Simulation summary

amorphous HfO<sub>2</sub> with 6.7 OH/nm², band of the antisymmetric Hf-O stretch of OH bonded to two Hf (mixed with the Hf-O stretch of O bonded to two Hf; the lower in wavenumber of 2 such; 2 modes per cell) at the reacting site after the step O-HfCl3* + H2O → O-HfCl2(OH)* + HCl (earlier: HfCl4 binds at O-H and loses Cl as HCl), slab model with a cell area of 1.2 nm²
functional: DFT-PBEsol
remark: not checked against measurements; one small patch, and a learned potential made the glass; the product may have lower forms; less sure, as it couples to atoms that were held; rough, from few k-points
total in-plane IR intensity per cell (both components added): 150 km/mol

α-cristobalite SiO<sub>2</sub>(101) at a hydroxyl coverage of 4.9 nm⁻² (one OH per silanol Si), reaction O-AlMe2* + H2 → O-AlHMe* + CH4 (co-reactant's ligand exchange; following O-H* + AlMe3 → O-AlMe2* + CH4; the grafted Al is bonded to one O and one OH of the surface), computational cell spanning 1.63 nm^2
functional: HSE06-D3(BJ)//r2SCAN+rVV10
remark: not checked against measurements; includes a rearrangement after desorption
desorption energy of the gas-phase product: -0.48 eV